{"formula": "clean a-InGaZnO₄ slab", "case": "surface In atom (bonded to 4 O, and to Cl of the adsorbate; 1.1 Å below the adsorbate-free surface's top heavy atom) beside intact adsorbed AlCl3, coverage 0.86 per nm²", "xc": "r²SCAN+rVV10", "remark": "one small patch, and a learned potential made the glass", "length of the shortest indium–oxygen bond [angstrom]": 1.96, "maximum In–O bond length [angstrom]": 2.38, "In–Cl(ads) bond length [angstrom]": 2.59}
{"formula": "hydroxylated bixbyite In2O3(111), with 3.4 bridging OH per nm²", "case": "surface In atom (bonded to 5 O, and to O of the adsorbate; 1.7 Å below the adsorbate-free surface's top heavy atom; one of 2 alike) beside the adsorbed product of the step O-H* + MoO2Cl2 → O-MoO2Cl* + HCl, coverage 0.56 per nm²", "xc": "r²SCAN+rVV10", "remark": "the product may have lower forms", "length of the shortest indium–oxygen bond [angstrom]": 2.11, "maximum In–O bond length [angstrom]": 2.26, "In–O(ads) bond length [angstrom]": 2.32}